First-principles data

Q: What does DFT-HSE06 give for trigonal GaB3N3As [P3m1]?
A: The shear modulus (Hill average) is 138.7 GPa, the Young's modulus (Hill average) is 346.1 GPa, the elastic constant C11 is 388.3 GPa, the elastic constant C12 is 162.1 GPa, the elastic constant C13 is 82.03 GPa and the elastic constant C33 is 649.6 GPa.